DFT results

compound & symmetry & system & functional & remark & mean electron mass [electron masses] \\
\hline
Pb2BiNbO6 & Amm2 & in the Ba2BiNbO6 lattice & r2SCAN+rVV10 & - & 0.55 \\
SnPb3O4 & I4mm & - & rev-vdW-DF2 & - & 0.32 \\
WMoO6 & P4cc & -2.25% biaxial strain in the (001) plane & DFT (r2SCAN) & doubtful & 0.31 \\
CuAlC2O6 & R-3 & - & WC & - & 1.21 \\
anhydrite (calcium sulfate) & - & (001) biaxial strain, ε = -1.6% & DFT (PBEsol) & - & 0.53 \\
germanium phosphide & - & two-dimensional (2D) nanosheet & DFT (LDA) & - & 0.25 \\
spinel magnesium scandium sulfide & - & - & DFT (PBE) & - & 0.53 \\
Ga4AlAs5 & R3m & - & DFT (PBE) & - & 0.02 \\
Ca2BiTaO6 & Pmm2 & - & vdW-DF-C09 & - & 2.03 \\
SrPbTi2O6 & I4mm & - & WC & doubtful & 0.64 \\
Sc2SeTe2 & - & sheet, -1.2% uniaxial strain in its plane, at right angles to a shortest lattice vector & DFT (PBE) & doubtful & 0.53 \\
Sc3InN4 & Cmmm & - & revPBE & - & 0.31 \\